{"formula": "the gas-phase dissociative ionization e⁻ + NbF5(PMe3) → NbF5⁺ + PMe3 + 2 e⁻", "xc": "r2SCAN-D4//ωB97X-D3(BJ)", "remark": "not checked against measurements", "thermochemical threshold E_th(0 K) [eV]": 14.36}